Calculated properties

formula, symmetry, case, theory, remark, result
Ni3Si, "Pm-3m, no. 221", "chromium diffusion by exchange with a vacancy, substituting for Ni, as a complex with a vacant Ni site", r2SCAN, not checked against measurements; an upper bound; activation energies built on it missed their lab check, "3D migration barrier 1.05 eV; peak energy of the highest impurity–vacancy exchange step, measured from the most strongly bound impurity–vacancy pair 0.79 eV"
Ge dangling bond (backed by two Si and one Ge) with added SH near the interface of SiO2 on relaxed Si0.5Ge0.5(001), -, "z = 0.9 Å into Si0.5Ge0.5, with z = 0 at interface 1", HSE06, "one site in one model; the site was built around H, so may be tight; a lower structure may be missing; not checked against measurements", "EB vs. free SH radical, positive if bound, constant charge 0 2.44 eV; binding energy of SH (positive for bound) referenced to the free SH radical, EF at the valence-band maximum of Si0.5Ge0.5 2.44 eV; Eb (>0 bound, free SH radical reference) at midgap EF of Si0.5Ge0.5 2.28 eV; SH removal energy to a free SH radical with EF at the Si0.5Ge0.5 conduction-band minimum 1.82 eV"
the aqueous cleavage of the Ge-O bond of Ge(OH)3-OSiH3 (a cluster model of SiGe's oxide) by OH⁻, -, "4 further explicit waters, etchant at 1 mol/L, an alternative to the lowest path found, associative path", ωB97M-V/C-PCM//B3LYP-D4, this method missed its lab check, "overall free-energy barrier ΔG‡ (25 °C, largest climb from the reactants or any earlier minimum) 28.1 kJ mol⁻¹"
first transition state in the aqueous cleavage of the Si-O bond of Si(CH3)(OH)2-OSi(OH)3 (a cluster model of a low-k organosilicate) by HF with HCl, -, "3 further explicit waters, etchant at 1 mol/L, its parts already together, associative path; at this point: Si-F forms and 2 H transfers", B3LYP-D4/C-PCM, -, "Si(central)–O(leaving) bond length 1.632 Å; imaginary frequency magnitude 239 cm^-1; r(Si–F, forming) 2.195 Å; ∠(incoming group···central atom–leaving group) 85 degrees"
Nb2N, "P-31m, no. 162", "calcium diffusion by exchange with a vacancy, substituting for Nb, as a complex with a vacant Nb site", r2SCAN, not checked against measurements, impurity–vacancy binding energy (positive if attractive) 0.32 eV
bare GaAs(110), -, "Hf atom (bonded to 3 N and 5 C) of intact adsorbed HfCp(NMe2)3, coverage 0.74 per nm²", r2SCAN on r2SCAN+rVV10 geometries, -, "atoms-in-molecules (AIM) charge on Hf in the ground state 2.27 e; Q_Bader of Hf (final state, incl. core-hole charge) 2.19 e; Bader electrons gained by the adsorbate upon core-hole creation (overestimates the charge transfer) 0.22"
near-interface Si vacancy with added H in an amorphous SiO2/amorphous InGaZnO4 stack, -, distance from interface 1 into the amorphous SiO2: 1.8 Å, HSE06, one site in one model; a broken-symmetry spin state, "integrated spin density in charge state +2 1 μB; length of the shortest bond formed by the H atom, with O, charge state +2 0.997 Å; IAO charge of the H atom, charge state +2 0.41 e; max. Hirshfeld spin per atom (O, q = +2) 0.94 μB"
"indium zinc oxide (amorphous, 1 In per 2 Zn)", -, "O atom (neighbours Zn at 1.96 Å (which has 4 O), In at 2.15 Å (5 O), In at 2.15 Å (4 O), Zn at 2.21 Å (5 O); 2.2 Å from the defect) at an O vacancy (charge +2; the missing O was bonded to 1 In and 3 Zn; nearest metals Zn at 2.0 Å, Zn at 2.1 Å, Zn at 2.5 Å, In at 2.8 Å and In at 2.9 Å), 1 eV broadening applied, energy calibrant: measured ZnO peak", r2SCAN with half a core hole, not checked against measurements; a learned potential made the glass; includes a lasting rearrangement of the glass, "oxygen K-edge photoabsorption cross section at peak 1 of 3 0.83 Mb; maximum cross-section σ_max of O K-edge absorption peak 2 of 3 1.12 Mb; σ_peak (O K-edge XAS, peak 3 of 3) 0.49 Mb"
WC, "P-6m2, no. 187", "freestanding 1.28 nm thick membrane with (0001) surface orientation, made, 9 atomic layers, W-terminated on both sides, ordered Cl adlayer of 6.8 atoms/nm² on the top surface", PBEsol + non-self-consistent spin-orbit coupling on rescaled r2SCAN geometries, -, density of states at the Fermi energy per conductor atom 0.273 states/(eV atom)
"IrCl(CO)2 + CH4 → IrH(CH3)Cl(CO)2 (gas phase, oxidative addition)", -, -, ωB97X-D3(BJ), -, carbon–hydrogen distance across the broken bond in the product 2.62 Å; C–H Mayer bond order in the product (broken bond) 0.02; interatomic distance R(Ir-C) of the newly created bond in the product 2.09 Å; Mayer bond index for the Ir-C bond formed in the product 0.88; interatomic distance R(Ir-H) of the newly created bond in the product 1.53 Å; Mayer bond index for the Ir-H bond formed in the product 0.94
gaseous CoHF, -, name: fluorohydridocobalt, binary-encounter-Bethe (BEB) theory on G0W0 levels//ωB97X-D3(BJ), not checked against measurements, maximum total ionisation cross section by electron impact 5.21 Å²; E(σ_max) for electron-impact ionization 106 eV
Mo at the Σ9 (114)[1-10] symmetric tilt grain boundary in fcc Ir, -, one solute atom per 1.25 nm², RPBE, the same calculation in r2SCAN missed its lab check, min E_seg vs. substitutional solute in bulk Ir (E_seg < 0: segregation favored) -0.33 eV
gas-phase dissociative electron attachment e⁻ + CoCp(PMe3) → CoCp⁻ + PMe3, -, -, PBE0-D3(BJ)//ωB97X-D3(BJ), not checked against measurements; a structure keeps a stray imaginary mode, thermodynamic threshold energy at 0 K 1.22 eV
elementary step *SiBr2Cl → *SiBrCl + *Br over Sc/Si-terminated ScSi(010) (lattice parameters ordered c < a < b), -, -, rev-vdW-DF2, not checked against measurements, "reaction energy E_rxn, non-interacting separate adsorbates -1.29 eV"
hexagonal La2O3, -, "substitutional yttrium impurity at the lanthanum site (YLa), charge -1, spin 1/2, about Cs symmetry, nucleus: O with 1 Y at 2.28 Å and 3 La at 2.30 to 2.35 Å, 4.57 Å from the atom with the most spin", r2SCAN on HSE06 geometries, the defect's images may have set the spin's place; in a test radical the isotropic part was over 25% off the all-electron value, a_iso(¹⁷O) -3.91 MHz; anisotropic part b of the ¹⁷O hyperfine interaction (A∥ = a_iso + 2b) -3.52 MHz
N-doped Σ19(331)[1-10] symmetric tilt GB of fcc Cu, -, Γ = 1/1.11 atoms/nm², RPBE, only its sign in r2SCAN was checked against measurements, "Rice-Wang strengthening energy per solute atom (positive = strengthening, negative = embrittling), solute in its most stable site on either fracture surface -0.44 eV"